1. SnGeSiN4 (No. 11), (100) facet, 14.2 Å film: r2SCAN+D3(BJ) electron affinity χ 4.98 eV